First-principles data

GGA-PBEsol run on NaFeAs in P4/nmm, under biaxial strain of -2.4% in the (001) plane finished: lattice constant a = 3.775 Å, lattice constant c = 7.025 Å, density = 5.102 g/cm³, mean distance to the nearest neighbour = 2.502 Å, shortest distance from Fe to its first shell of neighbours = 2.302 Å, longest distance from Fe to its first shell of neighbours = 2.302 Å [measured: unstrained NaFeAs (anti-PbFCl structure, P4/nmm): a = 3.949, c = 7.04 Å (Na-deficient)]
PBE+D3(BJ) run on BiSb3SeTe5 in R3m, under biaxial strain of -1% in the (0001) plane finished: lattice constant a = 4.215 Å, lattice constant c = 59.98 Å, density = 6.969 g/cm³, mean distance to the nearest neighbour = 3.016 Å, shortest distance from Te to its first shell of neighbours = 2.989 Å, longest distance from Te to its first shell of neighbours = 3.220 Å
GGA-PBE run on wurtzite MgTe in P63mc, under biaxial strain of -0.5% in the (0001) plane finished: lattice constant a = 4.585 Å, lattice constant c = 7.533 Å, density = 3.679 g/cm³, mean distance to the nearest neighbour = 2.810 Å, shortest distance from Mg to its first shell of neighbours = 2.810 Å, longest distance from Mg to its first shell of neighbours = 2.822 Å [measured: unstrained MgTe (wurtzite, P63mc): a = 4.53, c = 7.406 Å (300 K), density 3.85 g/cm³]
GGA-PBE run on K2PdF4 in I4/mmm, under biaxial strain of -2% in the (001) plane finished: lattice constant a = 4.299 Å, lattice constant c = 13.26 Å, density = 3.531 g/cm³, mean distance to the nearest neighbour = 2.278 Å, shortest distance from K to its first shell of neighbours = 2.608 Å, longest distance from K to its first shell of neighbours = 3.051 Å